Computed values

We ran HISS on the O interstitial at SiO2/4H-SiC interfaces on the two polar faces (0.6 Å into the amorphous SiO2 from interface 2, the C face, (000-1), of 4H-SiC against SiO2, bonded to 1 C + 2 Si at charge +2, bonded to 2 Si at charge -2) (remark: one site in one model; one charge is only metastable; the same calculation in HSE06 missed its lab check) and found that its (+1/0) charge transition level above the VBM of 4H-SiC is -0.89 eV.